DFT results

| Compound | Space group | System | Theory | Remark | Result |
|---|---|---|---|---|---|
| Al3In2GaP4As2 | Cm | - | MACE-MPA-0 (machine-learned potential) | - | shear modulus (Hill average) 34.87 GPa; Young's modulus (Hill average) 91.11 GPa; highest zone-centre vibration of the computed cell 418.6 cm⁻¹; energy of mixing from In5GaP4As2 and Al5GaP4As2 in the Cm structure 12.34 meV/atom; Poisson's ratio (Hill average) 0.306; Vickers hardness (empirical estimate) 5.266 GPa |
| tetragonal V8Zn | I4/mmm | Cr at the vanadium position (next to 12 V and 2 Zn), site fraction 1/24 | HSE06 | doubtful: the cells may differ in a second way, such as a distortion that only some of them made, so their differences needn't come from the stated change | density of states within about 0.4 eV of the Fermi level 0.769 states/eV per atom |
| monoclinic W6Si3CN2 | P2 | - | LAK | - | density of states within about 0.4 eV of the Fermi level 0.368 states/eV per atom |
| trigonal Ra2SrPo3 | P-3m1 | - | r2SCAN | - | bulk modulus 27 GPa |